[DD-PBE0 on HSE06 geometries] wurtzite ZnO (space group P63mc), N on O's site next to interstitial H, charge +1, spin 1/2, about Cs symmetry, nucleus: Zn with 3 O at 1.90 to 1.93 Å and 1 H at 2.09 Å, 2.76 Å from the atom with the most spin: eQV_zz/h (⁶⁷Zn) = 54.0 MHz, Voronoi atomic spin population ρ = 0.005 electrons